Simulation summary

* Si nitride Si-N scission by H3PO4 (Si(OH)3-NHSiH3 cluster, aqueous phase), associative pathway, 4 additional explicit waters, etchant concentration 1 mol/L: r²SCAN-D4/SMD//B3LYP-D4 (remark: this method missed its lab check; ωB97M-V's Si-N barriers are far below those from measured etch rates) ΔG‡ at 25 °C (maximum rise in G from the reactants or any prior minimum) 35.8 kJ mol⁻¹, log10(k_Eyring/s⁻¹) per bond at 25 °C with 1 mol/L etchant 6.5